DFT results

Task: estimate the r2SCAN+rVV10 with HSE06 band edges result for I41/a BaWO4(001) on F-43m SiGe(110).
Answer: valence band lineup (film measured from the substrate) -4.82 eV and conduction band lineup (film measured from the substrate) 0.39 eV

Task: estimate the r2SCAN+rVV10 result for CdSnP₂ (110) on AlAs (110) (remark: not checked against measurements).
Answer: valence band lineup (film measured from the substrate) 0.22 eV and conduction band lineup (film measured from the substrate) -0.61 eV

Task: estimate the r2SCAN+rVV10 with HSE06 band edges result for Ba₃P₄ (100) on ZnSe₂ (100).
Answer: valence band lineup (film measured from the substrate) 0.14 eV and conduction band lineup (film measured from the substrate) -0.45 eV

Q: What does r2SCAN+rVV10 with HSE06 band edges give for orthorhombic BaTiO₃ (010) on Sc₄C₃ (110)?
A: The valence band lineup (film measured from the substrate) is -4.11 eV and the conduction band lineup (film measured from the substrate) is -1.57 eV.